* AlI₃* on Al-terminated Al₃Ti(110): detailed balance with unit sticking on r2SCAN+rVV10//rev-vdW-DF2 (remark: the same calculation in rev-vdW-DF2 missed its lab check on binding energies; some starts fell apart, so it may be short-lived) log10 of the rate constant for desorption in s⁻¹ at 200 °C -8.6, log10 of the rate constant for desorption in s⁻¹ at 300 °C -4.2, log10 of the rate constant for desorption in s⁻¹ at 400 °C -1.1